Simulation summary

single C atom adsorbed on a suspended 2H-WSe2 monolayer by HSE06 hybrid DFT (remark: the same atoms are lower as another defect; such values missed their lab check) => acceptor level (0/−) above Ev 2.11 eV, acceptor level (0/−) below Ec -0.03 eV, (0/-1) charge transition level relative to the vacuum level -3.37 eV
Os2Al3-structured Ru2Al3(110) with a thin Al2O3 capping layer made by melt-quenching, layer of 51 atoms per nm², mean of 2 samples, 155 Å² surface cell by r2SCAN meta-GGA (remark: a learned potential made the layer) => mean adsorbate–surface bond length d(Al–Al) 2.85 angstrom, mean Al-O nearest-neighbour distance for bonds between added atoms and the substrate 1.92 angstrom, mean Ru-Al nearest-neighbour distance for bonds between added atoms and the substrate 2.63 angstrom, mean Ru-O nearest-neighbour distance for bonds between added atoms and the substrate 2.27 angstrom
dissociation of CHNH2* into CHNH* and H* on N-terminated ε-TaN(10-11) by optB88-vdW//rev-vdW-DF2 (remark: the same calculation in rev-vdW-DF2 missed its lab check) => transition-state energy relative to the adsorbed reactant 0.79 eV
wurtzite GaN in which Ca replaces 6.25% of the cations and 2.08% of the N sites are left vacant for charge compensation, stress-free, one quasi-random Ga45Ca3N47 cell, single domain by HSE06 hybrid DFT (remark: the same calculation in r2SCAN+rVV10 missed its lab check) => 33 component of the piezoelectric strain tensor d 4.2 pm/V, 31 component of the piezoelectric strain tensor d -1.9 pm/V, 15 component of the piezoelectric strain tensor d -3.4 pm/V, thin-film piezoelectric coefficient d33,f along c, substrate-clamped 3.10 pm/V
a-SiO2 with a surface OH coverage of 4.1 per nm², bis(dimethylamino)dimethylsilane adsorbed, 1.45 nm² cell by optB88-vdW//r2SCAN+rVV10 (remark: not checked against measurements; one patch of a glass that a learned potential made; the slab has a lower form) => molecular adsorption energy (negative if bound) -1.45 eV
a-In–Ga–Zn–O with cation ratio In:Ga:Zn = 5:1:3, O atom (of those within 4 Å) whose 1s level changes most at interstitial H (charge -1) by HSE06 on r2SCAN geometries (remark: such values missed their lab check; a learned potential made the glass; some sites include a lasting rearrangement of the glass; most sites probably have a lower form) => mean absolute nuclear quadrupole coupling constant C_Q of oxygen-17 across 16 sites 3.42 MHz, smallest magnitude of C_Q = e²qQ/h for ¹⁷O among 16 sites 0.91 MHz, ¹⁷O C_Q magnitude (max of 16 sites) 5.95 MHz, spread (1 s.d.) in the absolute value of the nuclear quadrupole coupling constant C_Q of ¹⁷O among 16 sites 1.75 MHz, ¹⁷O NMR quadrupolar coupling magnitude abs(C_Q), averaged over the 3 sites with 2 O–In and 2 O–Zn bonds each 2.29 MHz, size of the quadrupole coupling C_Q of ¹⁷O (mean over the 3 sites where it's bonded to 4 In) 2.54 MHz
pseudomorphic Mo/Ta(100), 1 monolayer by r2SCAN+rVV10 => electronic work function (EWF) 3.72 eV, minimum first-layer–substrate Ta distance 2.67 angstrom, average Bader charge of the first-layer atoms -0.50 e, abs(ms) per atom in the topmost layer, Hirshfeld partitioning 0.86 Bohr magnetons, top-layer εd relative to EF 0.24 eV
a-In–Ga–Zn–O with cation ratio In:Ga:Zn = 2:1:3, O atom (bonded to 1 In and 3 Zn; 3.35 Å from the defect) at interstitial H (charge +1; as a hydroxyl; nearest metals Zn at 2.3 Å, Zn at 2.3 Å, Zn at 2.7 Å, Zn at 2.7 Å and Ga at 2.8 Å) by HSE06 on r2SCAN geometries (remark: such values missed their lab check; a learned potential made the glass) => NQCC C_Q for ¹⁷O -2.97 MHz
polar orthorhombic (Pca21) HfO2 with La on 12.5% of the cation sites, Ce on 6.25% of the cation sites and compensating vacancies on 3.12% of the O sites, stress-free, one quasi-random Hf26La4Ce2O62 cell by r2SCAN+rVV10 (remark: the polar phase is strongly distorted) => density ρ 9.605 g cm⁻³, effective phonon frequency of the polar modes 272 1/cm
one Mo adatom on free-standing monolayer 1H-MoS2 carrying a columnar O double substitution of S, at its deepest site by r2SCAN+rVV10 => atomic moment of molybdenum by Hirshfeld analysis 0.00 Bohr magnetons, total magnetic moment 0 Bohr magnetons
cyclo[C(C(CH2)2)CH(O)CHC(C)CHCH](ads) + O(ads) → cyclo[C(C(CH)(CH2))CH(O)CHC(C)CHCH](ads) + OH(ads) on Ru(0001) by optB88-vdW//rev-vdW-DF2 (remark: not checked against measurements) => reaction energy at infinite separation of the adsorbed species 1.05 eV
clean Si(001)-(2×1) surface, band of the bend of SiH bonded to C and two Si (mixed with the C-Si stretch of SiH2 bonded to C and Si; skeletal bend at C bonded to four Si; the 2nd highest in wavenumber of 3 such; one mode per cell) at the reacting site after the step Si2H6(g) → Si2H5* + H* (at the two atoms of one dimer (bare Si and bare C)), 2.4 nm² cell by r2SCAN+rVV10 (remark: the product may have lower forms) => ω_harm 723 1/cm, vibrational wavenumber in the harmonic approximation with hydrogen exchanged for deuterium 530 1/cm